Computed values

amorphous InGaZnO4 cooled from the melt at 3 K/ps, O atom (neighbours Ga at 1.83 Å (which has 4 O), Ga at 1.87 Å (3 O), In at 2.19 Å (5 O); 3.03 Å from the defect) at an O vacancy (charge +1; the missing O was bonded to 1 In, 1 Ga and 1 Zn; nearest metals Ga at 1.9 Å, In at 2.1 Å, Zn at 2.2 Å, Ga at 3.6 Å and Ga at 3.7 Å) / HSE06 on r²SCAN geometries (remark: a learned potential made the glass; this form is never the stable one in HSE06) / site-projected s spin magnetisation (PAW sphere) 0.007 electrons / l = 1 projected spin population in the atom's PAW augmentation sphere 0.046 electrons